At the DFT (r2SCAN) level, N replacing O, with added F, close to the interface of the a-SiO2/a-InGaZnO4 heterostructure, model no. 2 (z = 1.5 Å into amorphous InGaZnO4, with z = 0 at interface 1) (remark: one site in one model; an unsure charge correction; includes a wider rearrangement of the stack; not checked against measurements) shows a binding energy of F relative to a free F atom (positive if bound), charge state +3 before and after binding of 4.08 eV and a binding energy of F relative to a free F atom (positive if bound), Fermi level at the VBM of amorphous InGaZnO4 of 4.08 eV.